Computed values

ωB97X-D3(BJ) run on the gas-phase abstraction Nb(N(CH3)2)5 + OH → Nb(CH3NCH2)(N(CH3)2)4 + H2O finished: Hirshfeld charge on the Nb in the first product = 0.71 e, O-H distance (new bond in the second product) = 0.96 Å, O-H Mayer bond order (new bond in the second product) = 1.00, Hirshfeld charge on the O in the second product = -0.33 e